beta-Ga2O3 in C2/m, Mn on Ga's site, octahedral Ga site, charge +1, 3 unpaired electrons, no free-carrier scattering, 1e20 defects/cm³ | r2SCAN + T-matrix and Boltzmann transport (remark: this method missed its lab check on dopants that give free carriers; the defect's scattering is probably a little low; leaves out scattering by the defect's spin or reorientation) | mean phonon-defect scattering rate from the force-constant change alone (1.5 THz) 0.34 ns⁻¹ | mean phonon-defect scattering rate from the force-constant change alone (2 THz) 1.5 ns⁻¹ | mean phonon-defect scattering rate from the force-constant change alone (3 THz) 6.7 ns⁻¹ | mean phonon-defect scattering rate from the force-constant change alone (4 THz) 26 ns⁻¹ | mean phonon-defect scattering rate from the force-constant change alone (6 THz) 30 ns⁻¹
molybdenum (100) (clean starting surface, added nitrogen coverage 1.3 nm⁻²), recoil ejection of Mo from the surface, Mo launched straight out along the surface normal, E$_{recoil}$ = 6.792 eV, 9×Mo-Mo + 1×Mo-N bonds, 0.60 Å under the highest atom, A = 0.79 nm², T = 0 K, one run | r2SCAN molecular dynamics | gain in potential energy (at 169.25 fs) 5.88 eV | gain in potential energy (at 222.58 fs) 6.12 eV
Cl loss from Al(CH$_3$)$_2$Cl* to give Al(CH$_3$)$_2$* and Cl* on the Al-terminated (110) facet of Al$_3$Ta already carrying 15.1 F adatoms per nm², slab area 1.4 × 10⁻¹⁴ cm² per cell | harmonic transition-state theory on rev-vdW-DF2 (remark: this method missed its lab check on clean surfaces' barriers; the layer has a lower arrangement that the search missed; the surface itself rearranges; counts from the reactant's rearranged layer; the search may have missed a lower arrangement of the layer; may include a further rebuilding of the surface; any barrier to entering the layer is left out; may be too fast, as any rise to the separated fragments isn't counted) | log10 of the reaction probability per collision from the gas (300 °C, if the layer doesn't block it) 0.0
rutile TiO2 in P42/mnm, Mg on Ti's site next to a vacancy of O, charge +1, spin 1/2, about C1 symmetry, nucleus: Ti with 6 O at 1.82 to 2.24 Å, 2.24 Å from the atom with the most spin | HSE06 (remark: this charge is never the stable one) | principal ⁴⁷Ti hyperfine value (smallest in size) 1.88 MHz | principal ⁴⁷Ti hyperfine value (middle in size) 2.11 MHz | principal ⁴⁷Ti hyperfine value (largest in size) 2.19 MHz | core-polarization part of the isotropic ⁴⁷Ti hyperfine coupling -0.61 MHz